First-principles data

crystal; symmetry; theory; remark; highest phonon wavenumber at q = 0 (without LO–TO splitting) [cm⁻¹]
Li2ScAlO4; #166; rigid-ion Morse (force field); without LO-TO splitting; 1100
Ti6InGaN2; P4/mmm; PET-OMAD-S (machine-learned potential); without LO-TO splitting; 647
LaY2RhPd2Si3; #38; MACE-MPA-0 (machine-learned potential); without LO-TO splitting; 268
C3H9In; #86; HSE06+D3(BJ); without LO-TO splitting; 3177
Co2Fe5Ni5; #12; SevenNet-0 (machine-learned potential); without LO-TO splitting; 262
Cu2NiSn; #129; PET-OMat-S (machine-learned potential); without LO-TO splitting; 218
K2TlScCl6; #123; PET-OMAD-S (machine-learned potential); without LO-TO splitting; 367
Rh5Ge; #12; PET-MAD-S 1.6 (machine-learned potential); without LO-TO splitting; 237
Ti2WGe2; #127; HSE; without LO-TO splitting; 348
HfCuSn; #62; SevenNet-0 (machine-learned potential); without LO-TO splitting; 207
Y3InN; Pm-3m; SevenNet-l3i5 (machine-learned potential); without LO-TO splitting; 286
K2LaSbTe3S; #6; PET-OMat-S+D3(BJ) (machine-learned potential); without LO-TO splitting; 220
Ba3In2O5Se; #123; r²SCAN; without LO-TO splitting; 692
VCoGe; P63mc; r²SCAN; without LO-TO splitting; 331
Zn2SnSiO6; #146; HISS; without LO-TO splitting; 821
Ba3LaAg4; #123; PET-OMat-S (machine-learned potential); without LO-TO splitting; 94
YHBrI; #164; PET-MAD-S 1.6+D3(BJ) (machine-learned potential); without LO-TO splitting; 1018
TiNbMo6; P4/mmm; GGA-PBEsol; without LO-TO splitting; 298
LaRuSi2; Cmcm; GGA-PBEsol; without LO-TO splitting; 408
La2GeBr2; #166; optB88-vdW; without LO-TO splitting; 180
KNaUCl6; #8; MACE-MPA-0 (machine-learned potential); without LO-TO splitting; 263
Sr4ZnCdPb4O2S12; P-4; MACE-MPA-0 (machine-learned potential); without LO-TO splitting; 479
Ge2SeTe; Cm; SevenNet-0 (machine-learned potential); without LO-TO splitting; 177
LaNi2S4; #88; GGA-PBEsol; without LO-TO splitting; 409